{"compound": "amorphous SiO2 with 4.1 OH per nm²", "system": "surface O atom (bonded to Si, and to In of the adsorbate; 0.5 Å below the adsorbate-free surface's top heavy atom; one of 2 alike) beside the adsorbed product of the step O-H* + (O)2InMe* → (O)3In* + CH4 (earlier: InMe3 binds at O-H and loses Me as CH4, then the grafted group loses Me as CH4 to another O-H), coverage 0.69 per nm²", "method": "HSE06 ΔSCF on r2SCAN+rVV10 geometries", "remark": "its lab check passed, but had no case like this; one small patch, and a learned potential made the glass; the surface is metastable, as it has a lower form; the product may have lower forms", "O 1s binding energy (referenced to the vacuum level of the adsorbate-free surface, calibrated to one measured line) [eV]": 537.27, "O 1s BE shift from the substrate signal [eV]": -0.89}
{"compound": "hydroxyl-covered monoclinic HfO₂(1̄11) with OH densities of 2.3 nm⁻² (terminal) and 2.3 nm⁻² (bridging)", "system": "surface O atom (bonded to H and Hf, and to Sn of the adsorbate; 0.1 Å above the adsorbate-free surface's top heavy atom) beside reacted Sn(NMe2)4 (turned into C8H25N4Sn (with H from the slab, on Hf and O)), surface coverage 0.76 nm⁻²", "method": "HSE06 ΔSCF on r2SCAN+rVV10 geometries", "remark": "its lab check passed, but had no case like this; other products may be lower", "O 1s binding energy (referenced to the vacuum level of the adsorbate-free surface, calibrated to one measured line) [eV]": 537.36, "O 1s BE shift from the substrate signal [eV]": 2.17}